Simulation summary

## amorphous InGaZnO4 of low density (5.53 g/cm³), O atom (bonded to 1 In, 1 Ga and 1 Zn; 2.79 Å from the defect) at an O vacancy holding one H (charge -1; as H on metal; the missing O was bonded to 1 In and 2 Ga; nearest metals Ga at 1.6 Å, In at 2.3 Å, Ga at 2.6 Å, Zn at 3.5 Å and Ga at 3.5 Å)
r²SCAN results
remark: such values missed their lab check; a learned potential made the glass; metals trap two of the electrons, and in HSE06 such forms are almost never as stable as charge +1; includes a lasting rearrangement of the glass
¹⁷O quadrupolar coupling constant C_Q: 4.69 MHz
quadrupole asymmetry parameter η: 0.41

## OH-terminated amorphous SiO2 (4.1 OH nm⁻²), RuO4 adsorbed on a full inhibitor layer of butyltrihydroxysilane (bound by Si(nBu)(OH)3 + H* → SiC4H11O2* + H2O; 2.8 per nm²), less one molecule per cell,, 1.45 nm² periodic slab, gas held at 10 Pa
transition-state theory on HSE06-D3(BJ)//r²SCAN+rVV10 results
remark: not checked against measurements; one patch of a glass that a learned potential made; the slab has a lower form; with estimated vibrations
log10 θeq of the intact molecule at 250 °C, neglecting reactions: -5.8

## single Cr atom on freestanding 1H-WSe2 monolayer with an Se divacancy formed by removing the top and bottom Se atoms of one column
rev-vdW-DF2 on r²SCAN+rVV10 geometries results
remark: the same calculation in r2SCAN+rVV10 missed its lab check; the top is a crossing of two electronic states
saddle-point energy for permeation relative to the free atom: -0.73 eV
ETS for penetration vs. adatom on the pristine sheet: 0.16 eV

## Mo(110) surface with a 1/2 ML (2×1) oxygen overlayer in threefold sites, surface Mo atom (bonded to H, O and 10 Mo, and to Cl of the adsorbate; 1.1 Å below the adsorbate-free surface's top heavy atom) beside reacted HCl (split into Cl (on Mo) and H (on Mo)), surface concentration Γ = 0.89 nm⁻²
RPBE ΔSCF on r²SCAN+rVV10 geometries results
remark: other products may be lower
EB(Mo 3d5/2) (EF = 0, calibrated to one experimental line): 228.23 eV
Mo 3d5/2 binding energy shift relative to the substrate peak: 0.33 eV

## (0001) surface of β-Si3N4 with NH2 and NH coverages of 6.0 and 6.0 nm⁻², N atom (in C2H11AlHfN3; bonded to H, Al and Hf; donating an H bond to N) of the adsorbed product of the step Hf-N-H* + AlMe3 → Hf-N-AlMe2* + CH4 (earlier: HfCl4 binds at N-H and loses Cl as HCl, then NH3 replaces the grafted group's Cl with NH2, releasing HCl (three times)), surface concentration Γ = 0.67 nm⁻²
r²SCAN+rVV10 results
remark: the product may have lower forms
N-H bond distance: 1.01 Å
N-Al bond distance: 1.87 Å
N-Hf bond distance: 1.98 Å
d(H···N) of the donated H-bond: 2.14 Å
height h above the top non-H atom of the adsorbate-free slab: 1.3 Å

## diamond cubic elemental silicon (space group Fd-3m, cubic), Pt_Si, q = +1, 1 unpaired spin
HSE06 (partly with r²SCAN force constants) + T-matrix results
remark: not checked against measurements; leaves out scattering by the defect's spin or reorientation; rough, as its electronic state depends on the k-points
resonant frequency of phonon–defect scattering: 1.6 THz

## hydroxylated m-HfO2(-111) with 2.3 terminal and 2.3 bridging OH groups per nm², reaction O-Hf(OMe)3* + H2O → O-Hf(OH)(OMe)2* + MeOH (co-reactant's ligand exchange; following O-H* + Hf(OMe)4 → O-Hf(OMe)3* + MeOH; the grafted Hf is bonded to two O of the surface), periodic surface cell, 1.31 nm²
r²SCAN+rVV10 results
Hf-O bond length of the newly formed bond in the product: 1.94 Å

## OH-terminated amorphous Al2O3 (7.2 OH nm⁻²), reaction O-H* + Si3H8 → O-SiH(SiH3)2* + H2, simulation cell cross-section 1.11 nm²
r²SCAN+rVV10 results
remark: one patch of a glass that a learned potential made; other bonds change too; the slab has a lower form
length of the new Si-O bond in the product: 1.67 Å

## SiH3OC(CH3)(CHC(CH3)(O))* → SiH3* + acac* on Ru(0001), acac: acetylacetonate
harmonic transition-state theory on r²SCAN+rVV10//rev-vdW-DF2 results
remark: the same calculation in rev-vdW-DF2 missed its lab check on barriers; it probably has a faster way to split; only an estimate, as no saddle converged; a reactant or product has no intact minimum
log10 of the reverse rate constant in s⁻¹ at 300 °C, per site at unit coverages: 4.1

## TiSi2 (titanium disilicide) (space group Fddd, orthorhombic), Sn_Si
RPBE on r²SCAN geometries results
remark: not checked against measurements
E_sol(Sn), μ_Sn = E_bulk(Sn), μ_Si = E_bulk(Si): 1.35 eV